Mg4Rh3Zn (100) (I4/mmm), slab: large by the study of adsorption in BEEF-vdW (on RPBE's structures) -> Bayesian error estimate σ for the adsorption energy of chlorine (BEEF-vdW) 0.15 eV, σ(E_ads) of OH from the BEEF-vdW ensemble 0.33 eV, BEEF-vdW ensemble uncertainty in the adsorption energy difference between Cl and OH 0.21 eV
AuZn3 (10-10) (P63/mmc), slab: large by the study of adsorption in BEEF-vdW (on RPBE's structures) -> Bayesian error estimate σ for the adsorption energy of chlorine (BEEF-vdW) 0.15 eV, σ(E_ads) of OH from the BEEF-vdW ensemble 0.20 eV, BEEF-vdW ensemble uncertainty in the adsorption energy difference between Cl and OH 0.10 eV
Al8Si (301) (I4/mmm), slab: large by the study of adsorption in BEEF-vdW (on RPBE's structures) -> Bayesian error estimate σ for the adsorption energy of chlorine (BEEF-vdW) 0.23 eV